Relaxed structures from a DFT study of the aqueous cleavage of the Ge-H bond of GeH(SiH3)2-H (a cluster model of SiGe) by F⁻ with NH4⁺; 3 further explicit waters, its parts already together

They can include metastable forms and fragments. Learned potentials proposed many of the starting structures.

The reactants' complex (1 F, 1 Ge, 18 H, 1 N, 3 O and 2 Si atoms, singlet), relaxed in B3LYP-D4 in a continuum of water:
26
pbc="F F F"
Si -1.708 2.62 -1.032
Ge 0.431 1.704 -1.583
Si 0.263 -0.529 -2.423
H 1.086 2.598 -2.661
F 1.635 -1.584 2.002
N 0.018 0.457 2.214
O -2.144 -0.999 1.068
O -0.311 -3.041 1.1
O 3.174 -0.812 0.038
H -2.561 2.664 -2.249
H -1.573 4.002 -0.5
H -2.39 1.785 -0.01
H 1.355 1.742 -0.345
H -0.119 -1.47 -1.341
H 1.55 -0.974 -3.015
H -0.782 -0.579 -3.48
H 0.737 -0.332 2.182
H -0.868 0.087 1.802
H -0.145 0.76 3.179
H 0.348 1.255 1.662
H -1.545 -1.786 0.999
H -2.311 -0.725 0.154
H 0.479 -2.522 1.428
H -0.081 -3.302 0.195
H 2.873 0.085 -0.169
H 2.587 -1.105 0.786

The products' complex (1 F, 1 Ge, 18 H, 1 N, 3 O and 2 Si atoms, singlet), relaxed in B3LYP-D4 in a continuum of water:
26
pbc="F F F"
Si -2.018 -0.073 1.032
Ge -0.512 -0.357 -0.797
Si -1.108 -1.913 -2.503
H 1.842 -0.276 -4.003
F -0.21 -2.334 0.362
N 1.621 1.226 2.234
O -0.62 1.366 -1.666
O 0.261 2.862 0.379
O 1.393 -1.562 2.182
H -3.002 -1.185 1.07
H -1.29 -0.046 2.328
H -2.781 1.202 0.918
H 0.991 -0.205 -0.516
H -1.472 -1.23 -3.775
H 0.017 -2.842 -2.786
H -2.281 -2.716 -2.067
H 1.077 1.757 1.509
H 1.505 0.183 2.138
H 2.615 1.463 2.145
H 1.302 1.512 3.166
H -1.525 1.573 -1.943
H 1.778 -0.202 -3.248
H -0.504 3.28 0.801
H -0.108 2.385 -0.417
H 0.776 -1.904 1.46
H 2.253 -1.967 1.998
